When substitutional Mg on the Hf site adjacent to substitutional Ta on the Hf site in monoclinic HfO₂ in P2₁/c, #14 (charge 0, spin 1/2, about C1 symmetry, nucleus: O with 3 Hf at 2.03 to 2.15 Å, 2.81 Å from the atom with the most spin) is calculated with HSE (remark: this charge is never the stable one), the ¹⁷O hyperfine coupling (Axx + Ayy + Azz)/3 is -6.70 MHz, the axial component of the ¹⁷O hyperfine tensor, (A∥ − A_iso)/2 is -6.58 MHz, the ¹⁷O nuclear quadrupole coupling e²Qq/h is -1.10 MHz, the quadrupolar asymmetry parameter ηQ is 0.50, the Voronoi atomic spin population ρ is 0.036 electrons and the net s-electron spin within the atom's projector augmented-wave sphere is 0.001 electrons. When the surface reaction cyclo[CH(O)CHCHCHCHCH](ads) → C₆H₆(ads) + O(ads) on Rh(100) is calculated with optB88-vdW//rev-vdW-DF2 (remark: the same calculation in rev-vdW-DF2 missed its lab check), the Ea from the adsorbed reactant is 0.34 eV. When F on N's site with added H near the interface of Si3N4 on the polar faces of GaN (3.2 Å into the GaN from interface 1, the Ga face, (0001), of GaN against Si3N4) is calculated with r²SCAN (remark: one site in one model; one charge is only metastable; its depth differs with its charge; the same calculation in HSE06 missed its lab check), the thermodynamic charge-state transition energy (+2/+1) from the valence band top of GaN is -0.32 eV. We ran r²SCAN on an In atom (with a share of the trapped electrons; neighbours O at 2.06, 2.06, 2.15 and 2.41 Å; nearest metal In at 2.83 Å; 4.22 Å from the defect) at interstitial H (charge -1; as a hydroxyl; nearest metals In at 2.6 Å, In at 3.0 Å, In at 3.0 Å, In at 3.3 Å and In at 3.3 Å) in amorphous oxide of In and Zn in the atomic ratio 5:1 (remark: a learned potential made the glass; the structure isn't a minimum in HSE06; it may ionize in a larger cell; metals trap two of the electrons, and in HSE06 such forms are almost never as stable as charge +1; includes a lasting rearrangement of the glass) and found that its increase in s-electron count within the atomic sphere relative to the same atom without the defect is 0.07. We ran r²SCAN+rVV10 on a short-circuited Ir(111)/Hf₀.₅Zr₀.₅O₂(111)/Ir(111) capacitor with the film in the ferroelectric Pca2_1 phase (6 cation planes thick, ordered alloy, fcc Ir strained to fit the film, abrupt single-domain model, polarization counted from cubic fluorite, with 1/2 F added for each outermost cation at its top interface, polarized away from the top interface, at the interface that the polarization points toward) (remark: not checked against measurements) and found that its 2D density of O(film)···Ir(electrode) close contacts is 6.6 per nm², its min. contact length (film O to electrode Ir) is 2.03 angstrom, its average length of interfacial contacts between O atoms of the film and Ir atoms of the electrode is 2.09 angstrom, its 2D density of Zr(film)···Ir(electrode) close contacts is 15.5 per nm², its min. contact length (film Zr to electrode Ir) is 2.89 angstrom and its average length of interfacial contacts between Zr atoms of the film and Ir atoms of the electrode is 3.32 angstrom. When Rh(Me-amd)(CO) + H₂S → RhH(Me-amd)(SH)(CO) (oxidative addition, gas phase) (Me-amd: N,N'-dimethylacetamidinate) is calculated with PBE0-D3(BJ)//ωB97X-D3(BJ) (remark: the same calculation in ωB97M-V missed its lab check on transition metals' reaction enthalpies), the enthalpy change from reactants to products at 298 K is -130.3 kJ/mol. We ran ωB97M-V//r²SCAN+rVV10 on the ligand transfer F* + HBr → Br* + HF, which hands Br to a top Ga atom (originally bonded to 5 F) on fivefold-coordinated site on GaF₃(011̄2) (2.01 nm² cell) (remark: r2SCAN+rVV10 missed its lab check on barriers; a higher saddle may lie on the way; a lower path may exist; the saddle covers only a later part of the step; the saddle covers only part of the step) and found that its transition-state energy relative to the adsorbed products is 1.21 eV. When the band of the antisymmetric C-H stretch of CH3 bonded to N (the highest in wavenumber of 3 such; one mode per cell) at the reacting site after the step Hf(NMe2)4 → Hf(NMe2)3* + NMe2* on clean (111) surface of iridium (1.0 nm² cell) is calculated with rev-vdW-DF2 (remark: the product may have lower forms), the d_avg of the bonds involved in the stretching mode is 1.097 angstrom.